Simulation summary

| Compound | Case | Method | Remark | Absolute IR intensity A per cell (E-field perpendicular to the surface) [km/mol] |
|---|---|---|---|---|
| α-cristobalite SiO2(101) with a trimethylsiloxy grafting density of 2.4 nm⁻² and 2.4 OH groups per nm² | band of the antisymmetric deformation of CH3 bonded to Si (10 modes per cell) at the reacting site after the step O-H* + SiMe3(NMe2) → O-SiMe3* + HNMe2, cell area 1.6 nm² | rev-vdW-DF2 | not checked against measurements; one of several forms of this termination; the product may have lower forms | 7.3 |
| otherwise H-passivated Si(001)-(2×1) surface | band of the Si-Si stretch of SiH2 bonded to two Si (mixed with the Si-Si stretch of SiH3 bonded to Si; one mode per cell) at the reacting site after the step Si2H6(g) → Si2H5* + H* (at the two atoms of one dimer (bare Si and bare Si)), cell area 2.4 nm² | r²SCAN+rVV10 | not checked against measurements; the product may have lower forms | 0.2 |
| β-phase Si3N4 (0001) surface with areal densities of 6.0 NH2/nm² and 6.0 NH/nm² | band of the antisymmetric Si-N stretch of NH bonded to two Si (one mode per cell) at the reacting site before the step N-H* + Si(nPr)Cl3 → N-Si(nPr)Cl2* + HCl, cell area 1.5 nm² | r²SCAN+rVV10 | not checked against measurements; less sure, as it couples to atoms that were held | 2.7 |